Computed values

| Compound | Space group | Case | Theory | Result |
|---|---|---|---|---|
| RbAgCl2 | P4/nmm | - | PBEsol | lowest optical phonon at the zone centre (negative if imaginary) 30.06 cm⁻¹; mean electronic relative permittivity 3.235; long-wavelength refractive index (mean over directions) 1.798; birefringence (extraordinary less ordinary index) -0.054 |
| Ag2 In2 Mg1 Sr1 | #164 | - | HISS+SOC | lowest optical phonon at the zone centre (negative if imaginary) 47.97 cm⁻¹ |
| Ir1 K1 Se2 | #160 | - | HSE06 | lowest optical phonon at the zone centre (negative if imaginary) 95.36 cm⁻¹ |
| chalcopyrite CdSiP2 | - | +1.5% uniaxial strain along [100], other dimensions held | HSE06 | lowest optical phonon at the zone centre (negative if imaginary) 71.42 cm⁻¹ |
| Cd1 Pb1 Se4 Sn2 | #10 | +1.6% biaxial strain in the (001) plane | PBEsol | lowest optical phonon at the zone centre (negative if imaginary) 32.24 cm⁻¹ |
| Ba2 Cs1 F5 | #139 | - | WC | lowest optical phonon at the zone centre (negative if imaginary) -76.24 cm⁻¹ |
| K2 Li2 S4 Ti1 | #21 | - | PBEsol | lowest optical phonon at the zone centre (negative if imaginary) 28.39 cm⁻¹; mean electronic relative permittivity 3.942; long-wavelength refractive index (mean over directions) 1.985 |
| Nb2 O8 Sr1 Ti1 | #12 | - | HSE06 | lowest optical phonon at the zone centre (negative if imaginary) 70.16 cm⁻¹ |